First-principles data

An O atom (of a hydroxyl; neighbours Ga at 1.97 Å (which has 4 O), Zn at 2.09 Å (4 O), In at 2.52 Å (4 O); H at 0.999 Å; 1.0 Å from the defect) at interstitial H (charge -1; as a hydroxyl; nearest metals Ga at 2.4 Å, Zn at 2.6 Å, In at 2.7 Å, In at 2.7 Å and Zn at 3.0 Å) in amorphous In-Ga-Zn-O (In:Ga:Zn = 1:3:6) was studied in r2SCAN ΔSCF (remark: a learned potential made the glass; metals trap two of the electrons, and in HSE06 such forms are almost never as stable as charge +1; without the cell's charged background, about 0.2 eV higher per unit of positive charge), where its O 1s core-level shift (CLS) from the mean O binding energy in the pristine film equals 1.34 eV.
An O atom (neighbours Ga at 1.83 Å (which has 4 O), Ga at 1.86 Å (4 O), Ga at 1.89 Å (4 O)) in amorphous gallium-zinc oxide (2:1 Ga:Zn) (defect-free, quenched sample 2) was studied in r2SCAN ΔSCF (remark: not checked against measurements; a learned potential made the glass), where its O 1s core-level shift (CLS) from the mean O binding energy in the pristine film equals 0.43 eV.
An O atom (of a hydroxyl; neighbours In at 2.22 Å (which has 5 O), In at 2.30 Å (6 O), In at 2.45 Å (6 O); H at 0.986 Å; 0.99 Å from the defect) at interstitial H (charge +1; as a hydroxyl; nearest metals In at 2.6 Å, Ga at 2.6 Å, In at 2.6 Å, Ga at 2.6 Å and In at 2.9 Å) in amorphous In-Ga-Zn oxide (In:Ga:Zn = 2:1:1) was studied in LAK ΔSCF on r2SCAN geometries (remark: a learned potential made the glass; includes a lasting rearrangement of the glass; without the cell's charged background, about 0.2 eV higher per unit of positive charge), where its O 1s core-level shift (CLS) from the mean O binding energy in the pristine film equals 1.40 eV.
Within r2SCAN ΔSCF on HSE06 geometries, an O atom (bonded to 2 Al at 1.74 to 1.75 Å with an angle of 107°; 3.7 Å from the defect's centre; 5.4 Å into the amorphous Al2O3 from the interface) at interstitial H (charge -1; 5.4 Å into the amorphous Al2O3 from the interface) in a stack of amorphous Al2O3 on amorphous SiO2 (remark: atoms' shifts narrowly missed their lab check; one small model of the interface; includes a wider rearrangement of the stack; atoms move off their sites) is found to have an O 1s chemical shift from the average binding energy in the bulk-like region of the amorphous Al2O3 in the absence of the defect of -1.30 eV.
The O atom (of those within 4 Å) whose 1s level changes most at an O vacancy holding two H (charge 0) in amorphous In-Ga-Zn-O (In:Ga:Zn = 1:2:1) was studied in HSE06 ΔSCF on r2SCAN geometries (remark: not checked against measurements; a learned potential made the glass; some sites include a lasting rearrangement of the glass), where its average O 1s binding energy shift of 4 sites with respect to the O average in the defect-free film equals -0.54 eV, its O 1s core-level shift (CLS) from the mean O 1s BE of the defect-free film, minimum across 4 sites equals -0.84 eV, its highest of 4 site-resolved oxygen 1s binding-energy shifts, with the oxygen mean in the defect-free film taken as zero equals -0.04 eV and its 1σ spread of the O 1s core-level binding-energy shift over 4 sites equals 0.37 eV.
Within PBEsol ΔSCF on r2SCAN geometries, an O atom (bonded to 2 Hf at 2.00 to 2.03 Å and 1 Ti at 2.15 Å; 2.9 Å from the defect's centre; 2.1 Å into the monoclinic HfO2(001) from the electrode's outer plane) at interstitial N (0.4 Å outside the electrode's outer plane) in a stack of monoclinic-phase HfO2(001) capacitor with Ti3AlC(001) electrodes (remark: atoms' shifts narrowly missed their lab check; one small model of the interface; the stack's own moments are left out; the shift's zero is unsure by a few tenths of an eV) is found to have an O 1s XPS chemical shift relative to the average binding energy 3–5.5 Å from the metal electrode in defect-free monoclinic HfO2(001) of -0.76 eV, an O 1s initial-state BE shift relative to the average for atoms between 3 and 5.5 Å from the metal in pristine monoclinic HfO2(001) of -0.42 eV and a screening part of the O 1s XPS chemical shift, measured from the mean line position 3–5.5 Å away from the metal in (001)-oriented monoclinic HfO2 with the defect absent of -0.34 eV.
Within r2SCAN ΔSCF, an O atom (neighbours Zn at 1.90 Å (which has 4 O), Zn at 2.01 Å (4 O), In at 2.09 Å (5 O), In at 2.12 Å (6 O); 3.67 Å from the defect) at an O vacancy holding one H (charge +1; as H on metal; the missing O was bonded to 2 Ga and 2 Zn; nearest metals Zn at 1.7 Å, Ga at 1.7 Å, Ga at 2.3 Å, Zn at 2.6 Å and Zn at 3.6 Å) in InGaZnO4 with an amorphous structure (remark: not checked against measurements; a learned potential made the glass; without the cell's charged background, about 0.2 eV higher per unit of positive charge) is found to have an O 1s core-level shift (CLS) from the mean O binding energy in the pristine film of -0.22 eV.
Within HSE06 ΔSCF, an O atom (bonded to 2 Si at 1.59 to 1.66 Å with an angle of 134°; 3.4 Å from the defect's centre; 1.5 Å into the amorphous SiO2 from the interface) at a Ge dangling bond (backed by two Si and one Ge) (charge -1; 0.3 Å into the Si0.5Ge0.5 from the interface) in a stack of SiO2 on relaxed Si0.5Ge0.5(001) (remark: atoms' shifts narrowly missed their lab check; one small model of the interface; the alloy is an ordered stand-in) is found to have an O 1s chemical shift from the average binding energy in the bulk-like region of the amorphous SiO2 in the absence of the defect of -1.57 eV.
Within PBEsol ΔSCF on r2SCAN+rVV10 geometries, an O atom (bonded to H and O; donating an H bond to N) of intact adsorbed H2O2 on bare, distorted (100) surface of cubic TaN (coverage 0.65 per nm²) (remark: not checked against measurements; the thin slab distorts; the surface is metastable, as it has a lower form; the slab is probably too thin, so it may be 0.4 eV off; at best metastable, as a reacted form is lower) is found to have a ΔE_B(O 1s) relative to H2O2(g) (O bound to H and O) after adding Φ of the adsorbate-free surface of -5.61 eV.
Within HSE06 ΔSCF on r2SCAN geometries, an O atom (neighbours Ga at 1.86 Å (which has 4 O), Ga at 1.90 Å (4 O), In at 2.14 Å (6 O)) in amorphous indium-gallium oxide (3:1 In:Ga) (defect-free, quenched sample 1) (remark: not checked against measurements; a learned potential made the glass) is found to have an O 1s core-level shift (CLS) from the mean O binding energy in the pristine film of 0.38 eV.
Within HSE06 ΔSCF, an O atom (bonded to 3 Sn at 2.05 to 2.06 Å; 5.7 Å into the rutile SnO2 from the interface) in a stack of amorphous SiO2 on rutile SnO2(101) (remark: atoms' shifts narrowly missed their lab check; one small model of the interface) is found to have a core-level O 1s binding-energy shift (relative to the mean line inside the rutile SnO2) of 0.12 eV.
Within HSE06 ΔSCF on r2SCAN geometries, an O atom (neighbours In at 2.04 Å (which has 5 O), In at 2.08 Å (6 O), In at 2.09 Å (5 O)) in amorphous In-Ga-Zn-O (In:Ga:Zn = 10:1:1) (defect-free, quenched sample 4) (remark: not checked against measurements; a learned potential made the glass) is found to have an O 1s core-level shift (CLS) from the mean O binding energy in the pristine film of -0.24 eV.
An O atom (of a hydroxyl; neighbours In at 2.14 Å (which has 5 O), In at 2.22 Å (6 O); H at 0.974 Å; 0.97 Å from the defect) at interstitial H (charge -1; as a hydroxyl; nearest metals In at 2.6 Å, In at 2.7 Å, In at 3.0 Å, Zn at 3.0 Å and In at 3.2 Å) in amorphous In-Ga-Zn-O (In:Ga:Zn = 4:2:3) was studied in HSE06 ΔSCF on r2SCAN geometries (remark: a learned potential made the glass; metals trap two of the electrons, and in HSE06 such forms are almost never as stable as charge +1; without the cell's charged background, about 0.2 eV higher per unit of positive charge), where its O 1s core-level shift (CLS) from the mean O binding energy in the pristine film equals 1.14 eV.
An O atom (neighbours Ga at 1.89 Å (which has 5 O), Ga at 1.90 Å (4 O), Ga at 1.93 Å (4 O); 3.84 Å from the defect) at an O vacancy (charge +2; the missing O was bonded to 3 Ga; nearest metals Ga at 1.7 Å, Ga at 2.0 Å, Ga at 2.0 Å, Ga at 3.0 Å and Ga at 3.5 Å) in Ga2O3 with an amorphous structure was studied in r2SCAN ΔSCF (remark: not checked against measurements; a learned potential made the glass; includes a lasting rearrangement of the glass; without the cell's charged background, about 0.2 eV higher per unit of positive charge), where its O 1s core-level shift (CLS) from the mean O binding energy in the pristine film equals 0.57 eV.
An O atom (bonded to O, and to Ru of the surface) of intact adsorbed O2 on Ru(0001)-(2×2) with 0.25 ML of O in hcp sites (coverage 0.99 per nm²) was studied in RPBE ΔSCF on r2SCAN+rVV10 geometries (remark: not checked against measurements; at best metastable, as a reacted form is lower), where its oxygen 1s core-electron binding energy shift (ΔCEBE) from O bonded to 2 H in gaseous H2O, after addition of the work function of the surface without adsorbate equals -4.44 eV.
Within r2SCAN ΔSCF, a vacancy of In next to a vacancy of O in bixbyite In2O3 (Ia-3) (charge -1, on the In site with 6 O at 2.13 to 2.23 Å, atom: O with 3 In at 2.05 to 2.10 Å, 2.5 Å from the defect) (remark: such values missed their lab check) is found to have a binding-energy shift of the O 1s photoemission peak from its position in the defect-free material of -1.25 eV, an initial-state component of the oxygen 1s XPS chemical shift, referenced to the defect-free host of -1.37 eV and a screening contribution to the O 1s binding-energy shift with respect to the pristine crystal of 0.12 eV.